Computed values

| crystal | symmetry | system | method | result |
|---|---|---|---|---|
| Ag5 Ni1 Pt2 | Cmmm | - | HSE | polycrystalline longitudinal elastic wave velocity v_l 3.682 km s⁻¹; speed of sound (shear waves, polycrystal) 1.614 km s⁻¹; Debye temperature from elastic wave velocities 214.4 K |
| Co1 Fe1 Ni4(110) surface | Pmm2 | 6.0 Å film | MEAM (force field) | surface energy σ 1.8 J m⁻² |
| ordered MgIn0.5Ga0.5 | F222 | - | MACE-MPA-0 (machine-learned potential) | atomic volume 22 Å³/atom |
| Cu2 Ge4 La3 Pt2 | Immm | neutral native La interstitial (La_{i}), 33-atom cell | GGA-PBEsol | DOS near E_F (about ±0.4 eV) 0.572 states/eV per atom |